Computed values

Compound & Symmetry & System & Functional & Remark & Result \\
\hline
HfSiO4 & I41/amd & F on O's site next to Si on Hf's site, charge +2, spin 1/2, about C1 symmetry, nucleus: O with 2 Si at 1.71 to 1.77 Å and 1 Hf at 2.56 Å, 2.64 Å from the atom with the most spin & PBEsol on HSE06 geometries & - & Fermi contact hyperfine coupling a_iso of ¹⁷O -8.20 MHz; ¹⁷O dipolar hyperfine coupling T (A∥ = a_iso + 2T) -5.04 MHz; nuclear quadrupole coupling constant of ¹⁷O -6.24 MHz; local spin population from Voronoi analysis 0.030 electrons \\
reaction Mo(N(CH3)2)4* + H* → Mo(N(CH3)2)3* + HN(CH3)2* on Si-terminated hexagonal MoSi2(10-11) & - & - & r²SCAN+rVV10//rev-vdW-DF2 & this method puts whole depositions too far uphill & reaction energy with each species adsorbed separately -1.36 eV \\